First-principles data

According to r²SCAN+rVV10, tetragonal BaTiO3 (001) (space group P4mm) grown on SrO-terminated SrRuO3(001) and capped by SrO-terminated SrMoO3(001), in short circuit (17 cation planes thick, ending in TiO2, cubic perovskite SrRuO3 and cubic perovskite SrMoO3 strained to fit the film, abrupt single-domain model, polarized away from the top interface, planes counted from the interface that the polarization points away from) (remark: not checked against measurements) has a mean QTAIM charge of the cations in cation plane 7 of 2.29 e, a mean QTAIM charge of the cations in cation plane 8 of 1.56 e, a mean QTAIM charge of the cations in cation plane 9 of 2.29 e, a mean QTAIM charge of the cations in cation plane 10 of 1.56 e, a mean QTAIM charge of the cations in cation plane 11 of 2.29 e and a mean QTAIM charge of the cations in cation plane 12 of 1.56 e. At the r²SCAN+rVV10 level, (0001)-oriented wurtzite Al0.67Sc0.33N between shorted (110)-oriented molybdenum electrodes (8 cation planes thick, ordered alloy with zigzag chains of the rarer cation, bcc Mo strained to fit the film, abrupt single-domain model, with Ru in place of the metal of the electrode's first plane at its top interface, polarized away from the top interface, planes counted from the interface that the polarization points away from) (remark: not checked against measurements; an electrode reconstructed) shows a mean QTAIM charge of the cations in cation plane 7 of 2.22 e and a mean QTAIM charge of the cations in cation plane 8 of 2.04 e.